At the HSE06 level, K2TeBr3Cl3 [Cm] (on the lattice of Rb2TeBr3Cl3) shows a calculated band-gap energy of 3.2 eV.
At the HSE06 level, CrB-type NbB ([001]–[010] shear strain: +1.5%) shows a DOS within ~0.2 eV of E$_{F}$ of 0.206 states/eV per atom, a mean magnitude of the group velocity on the Fermi surface of 6.533 10⁵ m/s, an E$_{strain}$ of 1.658 meV per atom and a τ of 3.153 GPa.
At the SCAN level, cubic Cu1 P1 Pd1 [F-43m, No. 216] shows a calculated band-gap energy of 0.0 eV.
According to r2SCAN, monoclinic Al3 As1 P1 Sb1 [Cm, No. 8] (under 1 GPa) has a lowest optical-branch frequency at the BZ center (negative for an imaginary mode) of 83.10 cm^-1, an average lattice thermal conductivity at 300 K of 38.00 W/mK and a lattice thermal conductivity (κ$_{xx}$ + κ$_{yy}$ + κ$_{zz}$)/3 at 300 K with one isotope per element of 38.58 W/mK.
According to r2SCAN, YScGa2N4 [C2/m] has a calculated band-gap energy of 1.9 eV.
According to HSE06, monoclinic Ga1 Ge1 Si2 [Cm, No. 8] has a lowest optical-branch frequency at the BZ center (negative for an imaginary mode) of 88.40 cm^-1.
At the PBEsol level, K2HOCl [P21/m] (+1% uniaxial strain along [001]) (remark: without LO-TO splitting) shows an ω$_{max}$(Γ) of 3646 cm^-1.
At the rVV10 level, RhPt2Mg3 [P4/mmm] shows a ΔE$_{f}$ of -0.8 eV atom⁻¹.